Computed values

## 1.6 O per nm² adsorbed on Ge(100)-(2×1) with both atoms of every dimer singly capped by Cl, in-plane supercell area: 1.28 nm2
r2SCAN+rVV10 results
remark: a rebuilt layer, which a real surface needn't reach; from a provisional projection
⟨ICOHP⟩ of O–Ge bonds, added O bound to 2 Ge: -7.30 eV
mean ICOBI per O–Ge bond, added O with 2 Ge neighbours: 0.79